Simulation summary

With MACE-MPA-0 (machine-learned potential), we obtain for W2Mo3N5 (P-6m2) (ε = +2.4% along [0001], all other strain components zero) an energy relative to the unstrained cell of 15.50 meV/atom and a uniaxial stress, positive in tension of 20.38 GPa.

Calculations on TiW3C2 (P6_3/mmc) (constrained to the HfW3C2 lattice) with PBEsol yield a density of states within about 0.4 eV of the Fermi level of 0.814 states/eV per atom.